With HSE06, we obtain for the B–B complex (B_Al–B_Al) in Al1 N1 (charge-state-specific ground-state geometry) (remark: the pair may not be bound; its two charges lie on unlike sites or axes; not checked against measurements) a defect level E(+1/0) − E_v, hydrostatic strain with ΔV/V₀ = -1.5% of 1.157 eV, a defect level E(+1/0) − E_v, hydrostatic strain with ΔV/V₀ = +1.5% of 1.388 eV, a thermodynamic transition level ε(+1/0) relative to the valence band maximum under -2% biaxial strain in the (001) plane of 1.136 eV, a thermodynamic transition level ε(+1/0) relative to the valence band maximum under +2% biaxial strain in the (001) plane of 1.411 eV, a thermodynamic transition level (+1/0) relative to the valence band maximum, uniaxial stress along [100] giving -1% strain, energetically preferred orientation of 1.317 eV and a thermodynamic transition level (+1/0) relative to the valence band maximum, uniaxial stress along [100] giving +1% strain, energetically preferred orientation of 1.350 eV.
With HSE06, we obtain for F on O's site next to a vacancy of Hf in HfO2 in Pca21 (in its lowest form at each charge) (remark: its two charges lie on unlike sites or axes; not checked against measurements) a defect level E(-1/-3) − E_v, hydrostatic strain with ΔV/V₀ = -1.5% of 1.765 eV, a defect level E(-1/-3) − E_v, hydrostatic strain with ΔV/V₀ = +1.5% of 1.711 eV, a thermodynamic transition level ε(-1/-3) relative to the valence band maximum under -2% biaxial strain in the (001) plane of 1.800 eV, a thermodynamic transition level ε(-1/-3) relative to the valence band maximum under +2% biaxial strain in the (001) plane of 1.660 eV, a defect level E(-1/-3) − E_v, uniaxially stressed along [100] to -1% strain of 1.760 eV and a defect level E(-1/-3) − E_v, uniaxially stressed along [100] to +1% strain of 1.716 eV.
With HSE06, we obtain for the O–vacancy complex (O_C–V_C) in 3C-SiC in F-43m (charge-state-specific ground-state geometry) (remark: not checked against measurements) a defect level E(+1/0) − E_v, hydrostatic strain with ΔV/V₀ = -1.5% of 1.810 eV, a defect level E(+1/0) − E_v, hydrostatic strain with ΔV/V₀ = +1.5% of 1.778 eV, a charge transition level ε(+1/0) relative to the VBM at -2% biaxial strain in the (001) plane, most favorable defect orientation of 1.704 eV, a charge transition level ε(+1/0) relative to the VBM at +2% biaxial strain in the (001) plane, most favorable defect orientation of 1.541 eV, a thermodynamic transition level (+1/0) relative to the valence band maximum, uniaxial stress along [110] giving -1% strain, energetically preferred orientation of 1.730 eV and a thermodynamic transition level (+1/0) relative to the valence band maximum, uniaxial stress along [110] giving +1% strain, energetically preferred orientation of 1.761 eV.